* Al(CH<sub>3</sub>)<sub>2</sub>I* → Al(CH<sub>3</sub>)I* + CH<sub>3</sub>* on Mo(321): RPBE//rev-vdW-DF2 (remark: the saddle is mainly another motion than the bond's breaking; a reactant or product has no intact minimum; further bonds break past the saddle; the top lies below the separated reactants or products) E<sub>a</sub> from the adsorbed reactant -0.03 eV, E<sub>TS</sub> relative to the gas-phase reactant -1.75 eV
* H<sub>2</sub>(ads) → 2 H(ads) on Ru(0001) covered with 3.9 C<sub>2</sub>H<sub>5</sub> nm⁻², in-plane cell area 1.02 nm²: optB88-vdW//rev-vdW-DF2 (remark: the same calculation in rev-vdW-DF2 missed its lab check on clean surfaces' barriers; an adsorbed state may be short-lived) E<sub>a</sub> from the adsorbed reactant 0.17 eV